DFT results

Compound, Case, Method, Remark, Result
conversion of surface-bound N(CH3)2 and HCOOH into surface-bound HN(CH3)2 and HCOO on Mo(110), -, rev-vdW-DF2, this method missed its lab check, activation barrier from the separately adsorbed reactants 0.71 eV
amorphous InGaZnO_x (In/Ga/Zn molar ratio 5/1/6), "Zn atom (bonded to 5 O at 2.02 to 2.24 Å), pristine, quenched model 2", LAK on r2SCAN geometries, such values missed their lab check; a learned potential made the glass, quadrupole coupling C_Q of ⁶⁷Zn 17.5 MHz